Computed values

compound, space group, case, functional, remark, surface energy γ [J/m²]
TiMoGe2Si2, F222, "(110) surface, 4.2 Å film", LDA, doubtful: it includes the strain energy of another functional's geometry, 1.5